Simulation summary

- ZrCrSi4C6 (Pmm2): r2SCAN meta-GGA longest Cr–X distance (X = first-shell neighbor) 1.968 angstrom
- ZrTa5Si4 (P4/m, #83): PET-OMat-S (machine-learned potential) ΔEf -0.6 eV atom⁻¹